We ran r²SCAN+rVV10 on ordered Hf$_{0.75}$Ti$_{0.25}$Bi (space group Pmmn) and found that its bismuth 6p occupation number per atom is 3.4 and its DOS-weighted average of E − E$_F$ over occupied Bi 6p states is -2.40 eV. When MoSb$_2$ (space group Cmc2$_1$) is calculated with r2SCAN, the DOS at E$_F$ is 0.14 per eV per atom. When C$_9$H$_{20}$O$_4$S$_2$ (space group P-1) is calculated with r²SCAN+rVV10 shifted to the HSE06 gap, the long-wavelength index of refraction is 1.62, the ε$_{inf}$ is 2.61, the index of refraction n for 589 nm light is 1.63, the birefringence in the long-wavelength limit is 0.024, the optical birefringence at 589 nm is 0.026 and the Abbe's number is 68. When MoP$_2$O$_7$ (space group Pa-3) is calculated with r²SCAN+U, the spin splitting between the valence band edges is 1.62 eV and the spin splitting between the conduction band edges is 1.16 eV.